At the LDA level, a freestanding sheet of SSe2Sn4Te shows an electron affinity of 3.8 eV. According to PBEsol, Pt substituting for Cu in NbCu2 (Fd-3m) (1 in 16) has a lattice constant a of 6.871 Å, a mean distance from the doped site to its 6 nearest neighbours of 2.505 Å and a change in volume per atom of 1.417 %. At the PBE+D3(BJ) level, a freestanding sheet of Nb2S5Se5W3 (Cm) (number of layers: 2) shows a cleavage energy of 0.6 J/m². At the r2SCAN level, Sc2InN3 (Immm) shows a calculated widest gap near the Fermi level of 1.547 eV and a calculated gap between filled and empty levels of 1.547 eV.